Simulation summary

LDA predicts that Hf2SSe3 (space group Pmn2_1) has a directionally averaged hole effective mass (harmonic mean) of 0.253 m_0.
r2SCAN+SOC gives a gold dopant on a zinc site (AuZn) (4-fold site) in Sr2Pt4Zn3Ga (space group C222) (1 in every 9 substituted) a density of states N(E) averaged over approximately EF ± 0.4 eV of 0.309 states/eV per atom.
r2SCAN predicts that a cadmium dopant on a gold site (CdAu) in AuAg (space group P-6m2) (doped with 12.5% cadmium) has a density of states N(E) averaged over approximately EF ± 0.4 eV of 0.261 states/eV per atom.
r2SCAN+SOC gives Ta2Mo3S10 (space group Cm) (remark: doubtful: it includes the strain energy of another functional's geometry) a formation energy of -1.08 eV atom⁻¹.
r2SCAN gives V2CoNiSi2(11-20) (space group R-3m) (film 7.6 angstroms in thickness) a density of states N(E) averaged over approximately EF ± 0.2 eV of 0.438 states/eV per atom, a spin polarisation near the Fermi level of 9.04 % and a largest local magnetic moment (spin contribution) of 2.195 μ_B.
r2SCAN gives VAu8 (space group I4/mmm) (remark: not the ground state) a magnetic moment of 0.35 μB/atom.
TM predicts that an aluminum dopant on a boron site (AlB) (site 2 of 2) in Ca4LuB3O10 (space group Cm) (1 in every 6 substituted) (remark: doubtful: it includes the strain energy of another functional's geometry) has an energy of substitution of 0.43 eV.
PET-OMat-S (machine-learned potential) predicts that the neutral copper interstitial (Cu_{i}) in CdHgSeTe (space group P3m1) (48-atom supercell, elemental reference states) has an E_f of 0.78 eV.
vdW-DF-cx predicts that a neutral tin self-interstitial (Sn_{i}) in Mg6CoSn2 (space group P-62m) (27-atom host supercell) has a density of states N(E) averaged over approximately EF ± 0.4 eV of 0.394 states/eV per atom, a spin polarisation near the Fermi level of -3.24 %, a net spin magnetisation per cell of 0.421 μ_B and a largest local magnetic moment (spin contribution) of 0.272 μ_B.
HISS predicts that Y3Rh2Au3 (space group P-62m) has a computed Eg of 0.00 eV.
LDA gives W4MoS7Se3 (space group Cm) a directionally averaged hole effective mass (harmonic mean) of 0.749 m_0.
r2SCAN gives SrCa3Cu2Sb2 (space group P-4m2) a cell volume per atom of 26.7 A^3/atom.
PBEsol gives Sn5Se5S(0 1 0) (space group C2/m) (film 8.7 angstroms in thickness) a WF of 4.72 eV.
HSE06 predicts that a neutral Cl vacancy in Rb2CaCl2I2 (space group I4/mmm) (35-atom cell, from the pure elements) (remark: doubtful: it includes the strain energy of another functional's geometry) has an E_f of 4.52 eV.
PBEsol predicts that a dysprosium dopant on a lutetium site (Dy_{Lu}) in scheelite-type lutetium vanadate (doped with 12.5% dysprosium) has a lattice parameter a of 4.961 Å, a c of 10.97 Å, an average distance from the dopant site to its 8 nearest neighbors of 2.341 Å and a relative change in mean atomic volume of 0.516 %.
HSE06 gives a tin dopant on a rhodium site (SnRh) in KRhTe2 (space group R3m) (1 in every 7 substituted) (remark: doubtful: it includes the strain energy of another functional's geometry) an energy of substitution of 1.44 eV.
r2SCAN+SOC predicts that a neutral indium self-interstitial (In_{i}) in In2Ga2PSb3 (space group R-3m) (32-atom supercell, elemental reference states) (remark: doubtful: it includes the strain energy of another functional's geometry) has an E_f of 0.67 eV.
SOGGA gives a sulfur dopant on a chlorine site (SCl) in matlockite-type gadolinium oxide chloride (1 in every 8 substituted) a computed widest DOS gap near the Fermi level EF of 2.307 eV and a computed electronic gap between occupied and empty levels of 0.149 eV.
HSE06+D3 gives a 2D form of Bi2Sb4STe8 (space group Cm) (2-layer-thick film) a mean distance to the closest neighbouring atom of 2.969 Å, a z_max − z_min of the atomic positions of 17.72 Å and an average spacing between neighboring layers of 10.34 Å.
r2SCAN predicts that SrPd2In (space group R-3m) has a formation energy of -0.70 eV atom⁻¹.
r2SCAN+SOC gives the (10-10) surface of Ba5Ca (space group P-62m) (12.8 Å film) (remark: doubtful: the cells may differ in a second way, such as a distortion that only some of them made, so their differences needn't come from the stated change) a specific surface energy of 0.35 J/m^2.
rMS-RPBEl predicts that a neutral S-on-Se antisite in Al2S2Se (space group I41md) (40-atom cell, from the pure elements) (remark: doubtful: it includes the strain energy of another functional's geometry) has an E_f of -0.30 eV.
r2SCAN gives Ti4MoC4 (space group I4/m) a lattice parameter a of 6.799 Å, a c of 4.346 Å, a ρ of 5.545 g/cm³, a mean distance to the closest neighbouring atom of 2.061 Å and a shortest interatomic distance of 2.053 Å.
r2SCAN-L gives rock-salt indium monoarsenide (remark: doubtful) a density of states N(E) averaged over approximately EF ± 0.4 eV of 0.553 states/eV per atom.